First-principles data

formula  symmetry  case  theory  remark  result
monoclinic ZrO2  -  F atom occupying an O lattice site complexed with a Sc atom occupying a Zr lattice site, most stable configuration of each charge state  HSE06 hybrid DFT  not checked against measurements  relaxation volume in charge state 0 -0.3 Å^3; rate of change of formation energy with (001) in-plane biaxial tensile strain at charge 0 13 meV/%; formation energy change per unit tensile strain under [100] uniaxial stress, defect charge 0 -7 meV/%
Ta2AlC  P63/mmc, no. 194  Cl in an interstitial position, most stable position, Cl coordination: 2 Ta + 3 Al  r2SCAN meta-GGA  rough, from a coarse k-mesh  defect relaxation volume 13.3 Å^3
diamond cubic Si  Fd-3m  In on Si's site next to interstitial Ni, in its lowest form at each charge  HSE06 hybrid DFT  -  charge-state -1 relaxation volume, Fermi level pinned to the valence band edge 14.9 Å^3; V_rel (q = -1, EF = CBM) 17.7 Å^3; sensitivity of the defect formation energy to biaxial tensile strain in the (001) plane, charge state -1, electron chemical potential at the VBM -115 meV/%; lowest slope of formation energy vs. tensile strain among defect orientations, uniaxial stress along [110], charge -1, Fermi level at the valence band maximum -58 meV/%; upper limit over orientations of the formation energy vs. tensile strain slope, uniaxial stress along [110], charge -1, Fermi energy at the valence band edge -49 meV/%
α-BeO  -  B atom occupying a Be lattice site complexed with H in an interstitial position, most stable configuration of each charge state  r2SCAN meta-GGA  not checked against measurements  relaxation volume in charge state 0 4.3 Å^3; rate of change of formation energy with (001) in-plane biaxial tensile strain at charge 0 -108 meV/%; rate of change of the formation energy with uniaxial-stress tensile strain along [100], q = 0, lowest value over orientations -64 meV/%; highest slope of formation energy vs. tensile strain among defect orientations, uniaxial stress along [100], charge 0 5 meV/%